Calculated properties

Within PBEsol, trigonal Cs₂GeF₆ [P3̄m1, no. 164] is found to have a low-frequency dielectric constant of 6.9.